Calculated properties

lead mercury telluride Pb2HgTe3 [P-3m1] / WC / ΔHf: -0.29 eV atom⁻¹